According to r2SCAN, monoclinic MoTa₇ (C2/m) has an imaginary part of the dielectric constant due to interband transitions at 3 eV of 18 and an imaginary part of the dielectric constant due to interband transitions at 5 eV of 16. At the r2SCAN level, orthorhombic PtCeSi₂ (Cmcm) shows a net spin moment of 0.0 Bohr magnetons per atom. According to r2SCAN shifted to the HSE06 gap, orthorhombic TlCm₃O₆ (Cmc2₁) has a real part of the refractive index for E ∥ a at 589 nm of 2.28, a refractive index n_b at 589 nm of 2.38 and a n_c(589 nm) of 2.55. At the r2SCAN level, trigonal Au₂CaSrGe₂ (P-3m1) shows an imaginary part of the dielectric constant due to interband transitions at 3 eV of 3.7 and an imaginary part of the dielectric constant due to interband transitions at 5 eV of 6.9. At the r2SCAN level, trigonal PdKCsF₆ (P3m1) shows a basal-plane hole effective mass of 21 m₀ and a c-axis hole effective mass of 9.6 m₀. At the r2SCAN+rVV10 level, monoclinic Fr₅Br₂Cl₃ (C2/m) shows a principal EFG component V_zz at the Br site of 0.88 ×10²¹ V/m², an asymmetry parameter η of the Br EFG tensor of 0.00, a Br NQCC (absolute value) of 6.56 MHz and a highest nuclear quadrupole resonance frequency of bromine of 3.28 MHz. At the HSE06 level, triclinic ScPSe₂S₂ (P-1) shows a theoretical energy gap of 2.1 eV. According to r2SCAN, orthorhombic Ir₅Fe (Amm2) has a shear elastic modulus of 147 GPa, a Young's modulus (Y) of 384 GPa, a Poisson ratio (ν) of 0.31, a crystallographic density D_x of 20.2 g/cm3, a bulk modulus −V(∂P/∂V) of 330 GPa and an elastic anisotropy (universal index) of 0.30. At the r2SCAN level, orthorhombic PuKRb₂O₅ (Immm) shows a m_e* of 5.50 m₀. At the r2SCAN level, hexagonal CuRhBa (P-6m2) shows an average Ba Bader charge of 1.22 e, an average Rh Bader charge of -0.89 e and an average Cu Bader charge of -0.33 e. According to r2SCAN, tetragonal MnNdPO (P4/nmm) has a mean local plus induced spin moment per Mn atom of 3.8 μ_B. At the r2SCAN+U level, triclinic NiAg₄TeO₆ (P-1) shows a cell volume per atom of 14 Å³/atom.